Calculated properties

Calculations on the gas-phase dissociative ionization e⁻ + MoCp2H2 → MoCpH2 + Cp⁺ + 2 e⁻ with r2SCAN-D4//ωB97X-D3(BJ) (remark: not checked against measurements) yield a thermodynamic energy threshold E_thr at 0 K of 12.96 eV.
With r2SCAN-D4//ωB97X-D3(BJ), we obtain for the gas-phase dissociative electron attachment e⁻ + Bi(vinyl)3 → Bi(vinyl)2 + C2H3⁻ (remark: not checked against measurements) a thermodynamic energy threshold E_thr at 0 K of 1.66 eV.
Calculations on the process MoF5Cl(g) + e⁻ → MoF4Cl(g) + F⁺(g) + 2e⁻ with CCSD(T)//ωB97X-D3(BJ) (remark: not checked against measurements; some of this molecule's thresholds have a large triples correction) yield a thermodynamic energy threshold E_thr at 0 K of 20.72 eV.
Calculations on the dipolar dissociation (DD) channel e⁻ + SnH3Cl → H⁻ + [SnH2Cl]⁺ + e⁻ (gas phase) with r2SCAN-D4//ωB97X-D3(BJ) (remark: not checked against measurements) yield a thermodynamic energy threshold E_thr at 0 K of 10.29 eV.
Calculations on the gas-phase ion-pair formation e⁻ + SiMe3(CH2Ph) → SiMe3⁺ + CH2Ph⁻ + e⁻ with B2GP-PLYP-D3(BJ)//ωB97X-D3(BJ) (remark: not checked against measurements) yield a thermodynamic energy threshold E_thr at 0 K of 8.74 eV.
Calculations on the gas-phase dissociative electron attachment e⁻ + Ga(NEt2)2 → Ga(NEt2) + NEt2⁻ with r2SCAN-D4//ωB97X-D3(BJ) (remark: not checked against measurements) yield a thermodynamic energy threshold E_thr at 0 K of 0.42 eV.
Calculations on the gas-phase ion-pair formation e⁻ + CF2=CFCH=CH2 → C2F3⁻ + C2H3⁺ + e⁻ (parent molecule: 1,1,2-trifluoro-1,3-butadiene) with ωB97M-V//ωB97X-D3(BJ) (remark: not checked against measurements) yield a thermodynamic energy threshold E_thr at 0 K of 11.40 eV.
Calculations on the gas-phase ion-pair formation e⁻ + GaMe2(nBu) → GaMe(nBu)⁺ + CH3⁻ + e⁻ with ωB97M-V//ωB97X-D3(BJ) (remark: not checked against measurements) yield a thermodynamic energy threshold E_thr at 0 K of 8.72 eV.
With CCSD(T)//ωB97X-D3(BJ), we obtain for the gas-phase dissociative electron attachment e⁻ + MgF(OH) → Mg(OH)⁻ + F (remark: not checked against measurements) a thermodynamic energy threshold E_thr at 0 K of 4.94 eV.
With CCSD(T)//ωB97X-D3(BJ), we obtain for the gas-phase dissociative electron attachment e⁻ + PO(OMe) → PO⁻ + OCH3 (remark: not checked against measurements) a thermodynamic energy threshold E_thr at 0 K of 3.26 eV.
Calculations on the gas-phase dissociative electron attachment e⁻ + SbH2(NH2) → SbH2 + NH2⁻ with PBE0-D3(BJ)//ωB97X-D3(BJ) (remark: not checked against measurements) yield a thermodynamic energy threshold E_thr at 0 K of 1.94 eV.
Calculations on the CF3⁺ + CHF2 + 2e⁻ channel in electron ionization of gas-phase C2HF5 (parent molecule: pentafluoroethane) with CCSD(T)//ωB97X-D3(BJ) yield a thermodynamic energy threshold E_thr at 0 K of 13.16 eV.
Calculations on the dissociative attachment process e + WF2Cl3 → F + WFCl3⁻ in the gas phase with r2SCAN-D4//ωB97X-D3(BJ) (remark: not checked against measurements) yield a thermodynamic energy threshold E_thr at 0 K of 2.72 eV.
With ωB97M-V//ωB97X-D3(BJ), we obtain for the dissociative attachment process e + CrF4 → F + CrF3⁻ in the gas phase (remark: not checked against measurements) a thermodynamic energy threshold E_thr at 0 K of 1.26 eV.
Calculations on the gas-phase DEA reaction e⁻ + SeH → Se + H⁻ with ωB97M-V//ωB97X-D3(BJ) (remark: not checked against measurements) yield a thermodynamic energy threshold E_thr at 0 K of 2.43 eV.
With CCSD(T)//ωB97X-D3(BJ), we obtain for the gas-phase dissociative ionization e⁻ + BMe(OiPr) → B(OiPr)⁺ + CH3 + 2 e⁻ (remark: not checked against measurements) a thermodynamic energy threshold E_thr at 0 K of 10.93 eV.
Calculations on the gas-phase dissociative ionization e⁻ + PtMe → Pt + CH3⁺ + 2 e⁻ with PBE0-D3(BJ)//ωB97X-D3(BJ) (remark: not checked against measurements; a ground state's spin is unsure) yield a thermodynamic energy threshold E_thr at 0 K of 12.96 eV.
Calculations on the gas-phase dissociative electron attachment e⁻ + Hthd → (CH3)3CC(O)CHC(OH)C(CH2)(CH3)2⁻ (rearranged) + H (parent molecule: 2,2,6,6-tetramethyl-3,5-heptanedione (enol)) with PBE0-D3(BJ)//ωB97X-D3(BJ) (remark: not checked against measurements) yield a thermodynamic energy threshold E_thr at 0 K of 1.52 eV.
With CCSD(T)//ωB97X-D3(BJ), we obtain for the gas-phase dissociative electron attachment e⁻ + Se(iPr)2 → Se(iPr) + iPr⁻ (remark: not checked against measurements) a thermodynamic energy threshold E_thr at 0 K of 2.83 eV.
With CCSD(T)//ωB97X-D3(BJ), we obtain for dissociative electron attachment to gas-phase SbCl2I yielding I⁻ and SbCl2 (remark: not checked against measurements) a thermodynamic energy threshold E_thr at 0 K of -0.84 eV.
Calculations on the gas-phase ion-pair formation e⁻ + Zr(O)H2 → ZrH2⁺ + O⁻ + e⁻ with B2GP-PLYP-D3(BJ)//ωB97X-D3(BJ) (remark: not checked against measurements) yield a thermodynamic energy threshold E_thr at 0 K of 13.63 eV.
With r2SCAN-D4//ωB97X-D3(BJ), we obtain for the PH⁺ + NH2 + 2e⁻ channel in electron ionization of gas-phase PH(NH2) (remark: not checked against measurements; a structure keeps a stray imaginary mode) a thermodynamic energy threshold E_thr at 0 K of 13.56 eV.
With r2SCAN-D4//ωB97X-D3(BJ), we obtain for the gas-phase ion-pair formation e⁻ + SiMe2(NH2) → SiMe2⁺ + NH2⁻ + e⁻ (remark: not checked against measurements) a thermodynamic energy threshold E_thr at 0 K of 10.53 eV.
With r2SCAN-D4//ωB97X-D3(BJ), we obtain for the gas-phase dissociative electron attachment e⁻ + TiCl(NMe2)2 → TiCl(NMe2) + NMe2⁻ (remark: not checked against measurements) a thermodynamic energy threshold E_thr at 0 K of 3.04 eV.